r2SCAN+SOC run on LaTaSi3(11-20) slab (P63/mmc), 12.4 Å film (remark: doubtful: it includes the strain energy of another functional's geometry) finished: surface energy = 1.7 J/m²
r2SCAN+rVV10 run on Nb5CrMn4(110) slab (P4/mmm), 8.6 Å film finished: density of states within about 0.2 eV of the Fermi level = 0.576 states/eV per atom, spin polarisation near the Fermi level = -36.73 %, largest spin moment on one atom = 3.125 μB
r²SCAN run on Al8PAs5Sb2 (Cm), neutral vacancy on the As sublattice (site 4 of 5), 32-atom cell, from the pure elements finished: formation energy = 4.2 eV
r²SCAN run on Cs3H2F(001) slab (Immm), 19.6 Å film finished: electron affinity = 0.5 eV